Calculated properties

We ran DFT-PBEsol on monoclinic LaO4Ta (0 1 0) (space group P2/c, No. 13) (d_slab = 5.7 Å) and found that its VBM depth below vacuum is 6.85 eV.
When the (110) surface of MgO (space group Fm-3m) (9.0 Å film) is calculated with HSE06@PBE, the VBM depth below vacuum is 6.03 eV. Experiment gives MgO (Fm-3m) an ionisation energy of 9.1 eV (UPS).
We ran PBE+D3(BJ) on a 2D form of tetragonal MgO4Sn3 (space group I4mm, No. 107) (1-layer) (remark: doubtful) and found that its VBM depth below vacuum is 4.54 eV.
We ran HSEsol on orthorhombic CuLiS2 (1 0 0) (space group Pnnm, No. 58) (d_slab = 11.7 Å) and found that its VBM depth below vacuum is 6.38 eV.
We ran DFT-PBEsol on the (001) surface of HfWO4 (space group P21/c) (10.2 Å film) and found that its VBM depth below vacuum is 3.90 eV.
When a 2D form of monoclinic ordered Hf0.5Zr0.5S2 (space group C2/m, No. 12) (3L) is calculated with PBE0@PBE, the VBM depth below vacuum is 7.23 eV.
We ran DFT-PBE on delafossite CuLaO2 (11-20) (space group R-3m, No. 166) (d_slab = 3.9 Å) and found that its VBM depth below vacuum is 4.15 eV.
We ran DFT-PBE on cubic GaS8V4 (0 0 1) (d_slab = 4.9 Å) and found that its VBM depth below vacuum is 5.25 eV.
When the (010) surface of Si2N2O (space group Cmc21) (5.5 Å film) is calculated with DFT-PBEsol, the VBM depth below vacuum is 6.13 eV.
We ran DFT (r2SCAN) on the (100) surface of Sc2S2Se (space group I-4m2) (9.4 Å film) and found that its VBM depth below vacuum is 5.70 eV.
We ran DFT-PBEsol on rhombohedral AsHg2I (11-20) (space group R3m, No. 160) (d_slab = 6.8 Å) and found that its VBM depth below vacuum is 5.53 eV.
When monoclinic GaK3P2 (1 1 0) (space group C2/c, No. 15) (d_slab = 7.3 Å) is calculated with optB88-vdW, the VBM depth below vacuum is 3.58 eV.